Calculated properties

crystal; system; method; remark; ΔE_rxn for the ligand-uptake step [eV]
β-ZrF4(100) decorated with a single ZrF4 unit; reaction Zr(CH3COO)2* + F* + CH3COOH(g) → Zr(CH3COO)3* + HF(g) at the added Zr atom (originally bonded to 6 F), 1.54 nm² cell; rev-vdW-DF2//r2SCAN+rVV10; "not checked against measurements; crowded by its periodic images"; -0.35
fluorinated (-111) facet of m-ZrO2 carrying 18.0 F per square nanometre; "reaction Zr* + F* + Si(CH3)3(OCH3)(g) → Zr(OCH3)* + SiF(CH3)3(g) at a top Zr atom (originally bonded to 6 F; already out on the surface, 6.4 Å from its lattice site), in a rebuilt form of the surface, 1.33 nm² cell"; ωB97M-V//r2SCAN+rVV10; "not checked against measurements; includes a rearrangement of the surface; the surface has many rebuilt forms, and lower ones may exist; the surface is metastable, as it has a lower form"; -0.50
defective α-AlF3(01-12) surface with one AlF3 added as an ad-unit; reaction Al* + N2H4(g) → Al(N2H4)* at the added Al atom (originally bonded to 5 F), 1.92 nm² cell; ωB97M-V//r2SCAN+rVV10; "not checked against measurements; a state may be metastable"; -2.18